{"formula": "TiTa2Si2", "sg": "P4/mbm, no. 127", "xc": "PET-MAD-S 1.6 (machine-learned potential)", "elastic constant C44 [GPa]": 127.8, "Poisson's ratio (Hill average)": 0.199, "longitudinal speed of sound in a polycrystal [km/s]": 5.791, "transverse speed of sound in a polycrystal [km/s]": 3.550, "elastic Debye temperature [K]": 470.1}
{"formula": "CoPdAg2In", "sg": "P3m1", "xc": "PET-OMat-S (machine-learned potential)", "elastic constant C44 [GPa]": 25.55, "Poisson's ratio (Hill average)": 0.402, "longitudinal speed of sound in a polycrystal [km/s]": 3.573, "transverse speed of sound in a polycrystal [km/s]": 1.449, "elastic Debye temperature [K]": 184.2}
{"formula": "ordered Mg0.5Zn0.5Hf0.5Zr0.5", "sg": "P4mm, no. 99", "xc": "PET-OMat-S (machine-learned potential)", "elastic constant C44 [GPa]": 59.79, "Poisson's ratio (Hill average)": 0.263, "longitudinal speed of sound in a polycrystal [km/s]": 4.120, "transverse speed of sound in a polycrystal [km/s]": 2.336, "elastic Debye temperature [K]": 282.6}
{"formula": "Cu3WAs2", "sg": "P-4m2", "xc": "PET-OMat-S (machine-learned potential)", "elastic constant C44 [GPa]": 31.79, "Poisson's ratio (Hill average)": 0.354, "longitudinal speed of sound in a polycrystal [km/s]": 4.380, "transverse speed of sound in a polycrystal [km/s]": 2.084, "elastic Debye temperature [K]": 283.0}